First-principles data

amorphous Al$_{2}$O$_{3}$ with 7.2 OH per 100 Å² of surface, reaction OH* + AcOH → OAc* + H2O (AcOH = acetic acid), simulation cell cross-section 1.11 nm² | r2SCAN+rVV10 (remark: one patch of a glass that a learned potential made; the slab has a lower form) | d$_{TS}$(H–O) of the bond formed in the reaction: 1.53 Å | d$_{TS}$(Al–O) of the bond formed in the reaction: 2.64 Å | d$_{TS}$(O–H) of the bond cleaved in the reaction: 1.03 Å | d$_{TS}$(Al–O) of the bond cleaved in the reaction: 1.76 Å | lower limit on the imaginary-mode wavenumber at the TS: 74 cm^-1 | zero-point correction to the activation energy measured from the separated reactants: 0.05 eV
amorphous SiO2 with 4.1 OH per nm², reaction tBuCOOH → O2CtBu* + H* (by O-H scission, opening one of the surface's Si-O bonds; tBuCOOH = pivalic acid), 1.45 nm² cell | r2SCAN+rVV10 (remark: one patch of a glass that a learned potential made; the slab has a lower form) | d$_{TS}$(H–O) of the bond formed in the reaction: 0.98 Å | d$_{TS}$(O–Si) of the bond formed in the reaction: 1.65 Å | d$_{TS}$(O–H) of the bond cleaved in the reaction: 2.22 Å | d$_{TS}$(O–Si) of the bond cleaved in the reaction: 2.15 Å | lower limit on the imaginary-mode wavenumber at the TS: 50 cm^-1
model native oxide of W: a-WO$_{3}$, 4.1 OH nm⁻², reaction O-H* + Ru(acac)2(CO)2 → O-Ru(acac)(CO)2* + Hacac (Ru(acac)2(CO)2 = bis(acetylacetonato)dicarbonylruthenium), simulation cell cross-section 1.46 nm² | r2SCAN+rVV10 (remark: one patch of a glass that a learned potential made; the saddle covers only part of the step) | d$_{TS}$(H–O) of the bond formed in the reaction: 1.00 Å | d$_{TS}$(Ru–O) of the bond formed in the reaction: 2.80 Å | d$_{TS}$(O–H) of the bond cleaved in the reaction: 2.44 Å | Ru-O interatomic distance at the TS geometry (shorter of two bonds broken in the reaction): 2.10 Å | ruthenium–oxygen distance in the transition state for the longer of the two such bonds broken in the reaction: 2.64 Å | lower limit on the imaginary-mode wavenumber at the TS: 51 cm^-1
β-Si3N4(0001) with 6.0 OH and 6.0 NH per nm², reaction O-H* + HfCp(OMe)3 → O-Hf(C5H5)(OMe)2* + MeOH (HfCp(OMe)3 = (cyclopentadienyl)trimethoxohafnium), 1.50 nm² cell | r2SCAN+rVV10 (remark: the slab has a lower form) | d$_{TS}$(H–O) of the bond formed in the reaction: 1.23 Å | d$_{TS}$(Hf–O) of the bond formed in the reaction: 2.21 Å | d$_{TS}$(O–H) of the bond cleaved in the reaction: 1.17 Å | d$_{TS}$(Hf–O) of the bond cleaved in the reaction: 2.14 Å | lower limit on the imaginary-mode wavenumber at the TS: 684 cm^-1 | zero-point correction to the activation energy measured from the separated reactants: -0.03 eV
bare Ru(0001), reaction OMe* + H* → MeOH (ligand's removal by adsorbed hydrogen; following MeOH → OMe* + H*), 1.01 nm² cell | r2SCAN+rVV10 | d(H–O) at the TS (bond formed): 1.43 Å | length of the shortest of 3 scissile H–Ru bonds in the TS geometry: 3.57 Å | TS bond length r(H–Ru), longest of 3 bonds broken in the reaction: 5.63 Å | length of the shortest of 3 scissile O–Ru bonds in the TS geometry: 2.08 Å | TS bond length r(O–Ru), longest of 3 bonds broken in the reaction: 3.69 Å | lower bound on ν‡ (imaginary mode, absolute value): 1209 cm^-1
hydroxylated monoclinic ZrO2(-111), with 4.5 bridging OH per nm², reaction OH* + aniline → NHPh* + H2O, 1.33 nm² cell | r2SCAN+rVV10 | d$_{TS}$(H–O) of the bond formed in the reaction: 1.17 Å | d$_{TS}$(Zr–N) of the bond formed in the reaction: 2.34 Å | d$_{TS}$(N–H) of the bond cleaved in the reaction: 1.36 Å | Zr-O interatomic distance at the TS geometry (shorter of two bonds broken in the reaction): 2.23 Å | zirconium–oxygen distance in the transition state for the longer of the two such bonds broken in the reaction: 3.53 Å | lower limit on the imaginary-mode wavenumber at the TS: 542 cm^-1
amorphous Ta$_{2}$O$_{5}$ with 4.7 OH per 100 Å² of surface, reaction C3H9OSi* + H2 → C3H10OSi + H* at a full inhibitor layer of (dimethylamino)trimethylsilane (bound by SiMe3(NMe2) + H* → SiC3H9* + C2H7N; 3.9 per nm²), simulation cell cross-section 1.27 nm² | r2SCAN+rVV10 (remark: one patch of a glass that a learned potential made; the slab has a lower form) | d$_{TS}$(H–O) of the bond formed in the reaction: 1.23 Å | d$_{TS}$(H–Ta) of the bond formed in the reaction: 1.97 Å | transition-state distance of the cleaved H-H bond: 0.94 Å | O-Ta interatomic distance at the TS geometry (shorter of two bonds broken in the reaction): 2.07 Å | oxygen–tantalum distance in the transition state for the longer of the two such bonds broken in the reaction: 3.34 Å | lower limit on the imaginary-mode wavenumber at the TS: 340 cm^-1
model ruthenium native oxide, disordered RuO$_{2}$ on Ru(0001), OH density 3.8 per nm², reaction BuSH → SBu* + H* (by S-H scission; BuSH = butanethiol), simulation cell cross-section 1.57 nm² | r2SCAN+rVV10 (remark: one patch of a glass that a learned potential made) | d$_{TS}$(H–O) of the bond formed in the reaction: 1.44 Å | d$_{TS}$(S–H) of the bond cleaved in the reaction: 1.46 Å | lower limit on the imaginary-mode wavenumber at the TS: 475 cm^-1
hydroxylated m-HfO$_{2}$($\bar{1}$11) with 2.3 terminal and 2.3 bridging OH groups per nm², reaction O-H* + Si(nPr)(OMe)3 → O-Si(nPr)(OMe)2* + MeOH (first ligand exchange), periodic surface cell, 1.31 nm² | r2SCAN+rVV10 | d(H–O) at the TS (bond formed): 1.14 Å | d(Si–O) at the TS (bond formed): 1.78 Å | d(O–H) at the TS (bond cleaved): 1.27 Å | d(Si–O) at the TS (bond cleaved): 1.90 Å | lower bound on ν‡ (imaginary mode, absolute value): 914 cm^-1
TiN(111), with a full layer of O in the places of the next N, and H on one O in three, reaction O-H* + MoO2Cl2 → O-MoOCl2(OH)*, 0.93 nm² cell | r2SCAN+rVV10 | d$_{TS}$(H–O) of the bond formed in the reaction: 1.31 Å | d$_{TS}$(Mo–O) of the bond formed in the reaction: 2.58 Å | d$_{TS}$(O–H) of the bond cleaved in the reaction: 1.10 Å | lower limit on the imaginary-mode wavenumber at the TS: 309 cm^-1